Simulation summary

Formula, Case, Theory, Remark, Result
an O vacancy near the interface of amorphous SiO2 on β-Ga2O3(010), "0.8 Å into the β-Ga2O3 from interface 1, at a site bonded to 2 Ga + 1 Si", DFT-HSE06, one site in one model; includes a wider rearrangement of the stack; this method missed its lab check, "(+2/0) trap energy level above the β-Ga2O3 valence band (ET − EV) 3.01 eV; transition level below conduction band of β-Ga2O3 (+2/0) 1.18 eV; E(+2/0) − EV, with EV of amorphous SiO2 3.54 eV; (+2/0) charge transition level below the CBM of amorphous SiO2 3.93 eV"
interstitial O near the interface of amorphous Al2O3 on β-Ga2O3(-201), "4.2 Å into the β-Ga2O3 from interface 1, bonded to 2 O at charge +2, bonded to 3 Ga at charge -2", DFT-r2SCAN, one site in one model; a metastable level in HSE06; the same calculation in HSE06 missed its lab check, (0/-1) trap energy level above the β-Ga2O3 valence band (ET − EV) 2.33 eV